crystal	symmetry	method	result
La6SbAs3Te2	C2/m, No. 12	r²SCAN+rVV10	mean Bader charge on lanthanum atoms 1.61 e; mean Bader charge on antimony atoms -1.63 e; mean Bader charge on arsenic atoms -1.77 e; mean Bader charge on tellurium atoms -1.34 e
CoN2F2	P-3m1, No. 164	r²SCAN+rVV10	mean Bader charge on cobalt atoms 1.52 e; mean Bader charge on nitrogen atoms 0.00 e; mean Bader charge on fluorine atoms -0.76 e
Sc2CoAgSn2	P3m1	r2SCAN	mean Bader charge on scandium atoms 1.53 e; mean Bader charge on cobalt atoms -0.62 e; mean Bader charge on silver atoms -0.90 e; mean Bader charge on tin atoms -0.77 e
Ca2AlO3F	P4/nmm	r2SCAN	mean Bader charge on calcium atoms 1.60 e; mean Bader charge on aluminum atoms 2.58 e; mean Bader charge on oxygen atoms -1.63 e; mean Bader charge on fluorine atoms -0.88 e
Zn3CoNb2	P63/mmc, No. 194	r2SCAN	mean Bader charge on niobium atoms 0.75 e; mean Bader charge on cobalt atoms -0.52 e; mean Bader charge on zinc atoms -0.33 e
Mo5AlMg3NaO20	P-1, No. 2	r2SCAN	mean Bader charge on sodium atoms 0.91 e; mean Bader charge on magnesium atoms 1.78 e; mean Bader charge on aluminum atoms 2.61 e; mean Bader charge on molybdenum atoms 2.76 e; mean Bader charge on oxygen atoms -1.13 e
Zr3Se4	P63/m, No. 176	r²SCAN+rVV10	mean Bader charge on zirconium atoms 1.65 e; mean Bader charge on selenium atoms -1.24 e
ZnCs2O2	P21/c, No. 14	r2SCAN	mean Bader charge on cesium atoms 0.80 e; mean Bader charge on zinc atoms 1.11 e; mean Bader charge on oxygen atoms -1.35 e
ZnCo8Nb3	R3m, No. 160	r2SCAN	mean Bader charge on niobium atoms 0.98 e; mean Bader charge on cobalt atoms -0.38 e; mean Bader charge on zinc atoms 0.11 e
Ag4SeS	I41md, No. 109	r²SCAN+rVV10	mean Bader charge on silver atoms 0.31 e; mean Bader charge on selenium atoms -0.53 e; mean Bader charge on sulfur atoms -0.72 e
Y4CoGe8	Pmm2	r2SCAN	mean Bader charge on yttrium atoms 1.66 e; mean Bader charge on cobalt atoms -0.57 e; mean Bader charge on germanium atoms -0.76 e
Rb2SnW3O12	C2	r2SCAN	mean Bader charge on rubidium atoms 0.92 e; mean Bader charge on tin atoms 2.66 e; mean Bader charge on tungsten atoms 3.14 e; mean Bader charge on oxygen atoms -1.16 e
ZnCu2Pd3	P-3m1, No. 164	r2SCAN	mean Bader charge on palladium atoms -0.33 e; mean Bader charge on copper atoms 0.23 e; mean Bader charge on zinc atoms 0.52 e
InMnO3	P63/mmc, No. 194	r²SCAN+U	mean Bader charge on manganese atoms 1.81 e; mean Bader charge on indium atoms 1.99 e; mean Bader charge on oxygen atoms -1.27 e
Ga6Zn2Sr	P4/mmm, No. 123	r2SCAN	mean Bader charge on strontium atoms 1.40 e; mean Bader charge on zinc atoms -0.16 e; mean Bader charge on gallium atoms -0.18 e
MoCuFr2Cl6	Fm-3m, No. 225	r²SCAN+U+rVV10	mean Bader charge on francium atoms 0.88 e; mean Bader charge on copper atoms 0.77 e; mean Bader charge on molybdenum atoms 1.70 e; mean Bader charge on chlorine atoms -0.71 e
FeSrF6	P-1, No. 2	r²SCAN+U	mean Bader charge on strontium atoms 1.78 e; mean Bader charge on iron atoms 2.24 e; mean Bader charge on fluorine atoms -0.67 e
Sc5Si2Te2	Cmce	r2SCAN	mean Bader charge on scandium atoms 1.43 e; mean Bader charge on silicon atoms -2.06 e; mean Bader charge on tellurium atoms -1.52 e
C12H8CdN10S2	Aea2	r²SCAN+rVV10	mean Bader charge on cadmium atoms 1.36 e; mean Bader charge on carbon atoms 0.71 e; mean Bader charge on nitrogen atoms -1.14 e; mean Bader charge on hydrogen atoms 0.15 e; mean Bader charge on sulfur atoms 0.19 e
CsPdI2Br6	C2	r²SCAN+rVV10	mean Bader charge on cesium atoms 0.88 e; mean Bader charge on palladium atoms 0.65 e; mean Bader charge on iodine atoms 0.22 e; mean Bader charge on bromine atoms -0.33 e
Sn2SiSe4	P21/c, No. 14	r²SCAN+rVV10	mean Bader charge on tin atoms 0.95 e; mean Bader charge on silicon atoms 2.22 e; mean Bader charge on selenium atoms -1.03 e
GdCsTe2	R-3m, No. 166	r²SCAN+rVV10	mean Bader charge on cesium atoms 0.76 e; mean Bader charge on gadolinium atoms 1.78 e; mean Bader charge on tellurium atoms -1.27 e
CaFe2O4-type Dy2BaO4	-	r2SCAN	mean Bader charge on barium atoms 1.51 e; mean Bader charge on dysprosium atoms 2.14 e; mean Bader charge on oxygen atoms -1.45 e
Hf4CoNiAs2	Pm	r2SCAN	mean Bader charge on hafnium atoms 1.52 e; mean Bader charge on cobalt atoms -1.50 e; mean Bader charge on nickel atoms -1.47 e; mean Bader charge on arsenic atoms -1.55 e